DFT results

ErCsSe4(100) surface in P4/nbm, 6.1 Å thick by GGA-PBEsol (remark: not the ground state) => highest spin moment of any atom 2.643 Bohr magnetons
TiSi<sub>3</sub>O<sub>8</sub> in Immm, N incorporated on the O sublattice (NO) (site 2 of 3), substituted fraction x = 1/24 by GGA-PBEsol (remark: doubtful) => highest spin moment of any atom 0.274 Bohr magnetons